r²SCAN predicts that TaGaBa2O6 (space group No. 225) has a magnetic moment of 0.0 μB per atom.
r²SCAN+rVV10 gives Mg2SrBr6 (space group No. 162) a ρ_calc of 3.84 g/cm^3, an E_hull (compound itself excluded from the hull) of 33 meV/atom and a cohesive energy per atom of 3.51 eV atom⁻¹.
r²SCAN+U gives Rb7Fe2F11 (space group C2/c) a ρ_calc of 4.03 g/cm^3 and an E_hull (compound itself excluded from the hull) of 15 meV/atom.
r²SCAN gives CrNa4Se2Br3 (space group No. 166) (remark: the magnetic order is undecided) a largest local moment of 3.09 Bohr magnetons, a magnetization of 0.00 T and an energy of the lowest non-ferromagnetic order relative to the ferromagnetic state of 0.0 meV per magnetic atom.